DFT results

r2SCAN run on Ni with La in solid solution (600 K) finished: free energy of grain boundary segregation = -2.29 eV, ΔE_seg (deepest site) = -2.54 eV, volume change per solute atom = 16.3 Å^3
r2SCAN run on Cd in Ag at 550 K finished: free energy of grain boundary segregation = -0.090 eV, ΔE_seg (deepest site) = -0.148 eV, volume change per solute atom = 2.56 Å^3
r2SCAN run on Cu with Se in solid solution (600 K) finished: free energy of grain boundary segregation = -0.819 eV, ΔE_seg (deepest site) = -1.11 eV, volume change per solute atom = 7.65 Å^3
r2SCAN run on Cu in Ni at 900 K finished: free energy of grain boundary segregation = -0.156 eV, ΔE_seg (deepest site) = -0.176 eV, volume change per solute atom = 0.826 Å^3
r2SCAN run on Cu with Sb in solid solution (900 K) finished: free energy of grain boundary segregation = -0.678 eV, ΔE_seg (deepest site) = -1.09 eV, volume change per solute atom = 11.6 Å^3
r2SCAN run on Cu with Bi in solid solution (650 K) finished: free energy of grain boundary segregation = -1.04 eV, ΔE_seg (deepest site) = -1.52 eV, volume change per solute atom = 16.3 Å^3
r2SCAN run on Y in Cu at 550 K finished: free energy of grain boundary segregation = -1.44 eV, ΔE_seg (deepest site) = -1.65 eV, volume change per solute atom = 16.6 Å^3
r2SCAN run on Al with Ag in solid solution (550 K) finished: free energy of grain boundary segregation = -0.219 eV, ΔE_seg (deepest site) = -0.273 eV, volume change per solute atom = 1.89 Å^3